crystal & symmetry & system & functional & result \\
\hline
rhombohedral Ti$_{2}$MoTe$_{2}$S$_{4}$ & R$\bar{3}$m, rhombohedral & - & r2SCAN+rVV10 & D$_{calc}$ 4.97 g/cc; E$_{compound}$ − E$_{competing}$ phases 38 meV/atom; electronic DOS g(E$_{F}$) 0.12 per eV per atom \\
triclinic CsK$_{6}$Lu$_{7}$Hf$_{5}$O$_{24}$ & P1, triclinic & - & r2SCAN meta-GGA & elastic shear modulus 29 GPa; elastic modulus (E) 77 GPa \\
NdAlO3 & Imma & - & r2SCAN, without spin-orbit coupling, over all directions & effective mass of electrons 0.56 mₑ \\
monoclinic SiHSeF & Pm, monoclinic & - & r2SCAN+rVV10 & bulk modulus K 16 GPa \\
trigonal Y$_{2}$CI$_{2}$ & P$\bar{3}$m1, trigonal & - & r2SCAN+rVV10 & bulk modulus K 39 GPa \\
tetragonal Ti$_{6}$Al$_{2}$N & I4/mmm, tetragonal & - & r2SCAN meta-GGA & bulk modulus K 143 GPa \\
tetragonal V$_{6}$CrHg$_{2}$ & I4/mmm, tetragonal & - & r2SCAN meta-GGA & ΔE$_{f}$ 0.1 eV atom⁻¹ \\
triclinic In$_{17}$Mo$_{2}$TcSbO$_{36}$ & P1, triclinic & - & HSE06 hybrid DFT & theoretical energy gap 2.2 eV \\
cubic Ra$_{3}$AcHf$_{2}$Zr$_{2}$O$_{12}$ & Pn$\bar{3}$m, cubic & - & r2SCAN meta-GGA & cell volume per atom 15 Å³/atom \\
rhombohedral CaMgSe$_{2}$ & R$\bar{3}$m, rhombohedral & carriers: holes & HSE06 with spin-orbit coupling where it matters, at 300 K & m*$_{DOS}$,h (HSE06) 0.66 mₑ \\
monoclinic Li$_{2}$ZnSnSe$_{2}$S$_{2}$ & Pc, monoclinic & - & r2SCAN meta-GGA & net spin moment 0.0 μ_B/atom \\
VSiO4 & Cmcm & ion: H, by: interstitial, directions: 1 & r2SCAN+U (on a learned potential's structures, which DFT didn't relax again where its forces were small, with any size correction from that potential's own relaxations) & hydrogen interstitial migration energy along the most favorable pathway 0.08 eV \\